Calculated properties

r²SCAN-L run on fluorite-type SiO2 [#225] finished: ΔE relative to Pa-3 = 766.9 meV/atom
HSE run on hcp Ga [#194] (remark: doubtful: it includes the strain energy of another functional's geometry) finished: ΔE relative to Pa-3 = -16.92 meV/atom